| compound | space group | system | functional | remark | result |
|---|---|---|---|---|---|
| Sc₄Y₃N₇ | R3m, rhombohedral | - | PET-OMat-S (machine-learned potential) | - | formation energy -1.8 eV per atom |
| ScSnTe | P4/nmm, tetragonal | +1% biaxial strain in the (001) plane | DFT (LDA) | - | lowest optical phonon at the zone centre (negative if imaginary) 43.87 cm⁻¹ |
| InAl₂Sb₃ | Imm2, orthorhombic | - | DFT (PBEsol) | - | calculated band gap 0.8 eV |
| MoIr₂ | Cmcm, orthorhombic | - | MACE-MPA-0 (machine-learned potential) | - | formation energy -0.3 eV per atom |
| La₃GdY₄Bi₄ | C2/m, monoclinic | - | SevenNet-0 (machine-learned potential) | - | bulk modulus 55 GPa |
| Hf₂ZrPd₃Zn₆ | Imm2, orthorhombic | - | vdW-DF-cx | - | density of states within about 0.4 eV of the Fermi level 0.429 states/eV per atom |
| In₃Al₂P₂As₃ | R3m, rhombohedral | - | MACE-MPA-0 (machine-learned potential) | - | volume 26 Å³ per atom |
| Mg₆IrPd₂ | P3̄m1, trigonal | - | PET-OMAD-S (machine-learned potential) | - | bulk modulus 71 GPa |
| YBaCuFeO₅ | P4mm, tetragonal | -1% uniaxial strain along [001] | DFT (r2SCAN) | not the ground state | mean transverse strain 0.157 % |
| CSi₄ | Imma, orthorhombic | - | DFT (r2SCAN) | - | volume 16 Å³ per atom |
| NiAuIn₂ | R3m, rhombohedral | - | AM05 | doubtful: it includes the strain energy of another functional's geometry | formation energy 0.2 eV per atom |
| ZrRhP | F4̄3m, cubic | - | PBEsol+SOC | - | volume 17 Å³ per atom |
| ScRhAgAu | Pmmm, orthorhombic | - | r2SCAN+SOC | - | volume 16 Å³ per atom |
| Mo₂Al | I4/mmm, tetragonal | - | rVV10 | - | calculated band gap 0.0 eV |
| L10 FePt | - | on the lattice of RuPt | DFT (r2SCAN) | without LO-TO splitting | highest zone-center phonon 211 cm⁻¹ |
| MgHfPd₂ | Fm3̄m, cubic | - | DFT (PBEsol) | - | formation energy -0.7 eV per atom |
| RbAgF₂ | R3̄m, rhombohedral | - | DFT (PBEsol) | without LO-TO splitting | highest zone-center phonon 482 cm⁻¹ |
| LaCo₂Ga | R3̄m, rhombohedral | - | MACE-MPA-0 (machine-learned potential) | doubtful: it relaxed to a cell whose proportions differ from the given one's by over 8% | bulk modulus 85 GPa |
| Mg2CdN2 | I4/mmm | - | DFT (r2SCAN) | doubtful | mean distance from the Cd site to its 2 nearest neighbours 2.065 Å |
| GeSnS₂Se₂ | Cm, monoclinic | on the lattice of ZrSnS2Se2 | HISS | - | calculated smallest direct gap 1.484 eV |
| Sr2MgBi2 | Cmc21 | - | DFT (PBEsol) | - | electron effective mass 0.05 electron masses |
| ordered Cs₀.₅K₀.₅F | R3̄m, rhombohedral | on the lattice of RbKF2 | rSCAN | - | calculated band gap 6.7 eV |
| TaW₂Ti | Imm2, orthorhombic | on the lattice of TaW2Mo | DFT (PBEsol) | - | lowest optical phonon at the zone centre (negative if imaginary) 132.3 cm⁻¹ |
| ordered Mg₀.₅Zn₀.₅Se | R3̄m, rhombohedral | -3.6% biaxial strain in the (10-10) plane, other dimensions held | DFT (r2SCAN) | - | mean distance to the nearest neighbour 2.600 Å; shortest distance from Zn to its first shell of neighbours 2.583 Å; longest distance from Zn to its first shell of neighbours 2.664 Å |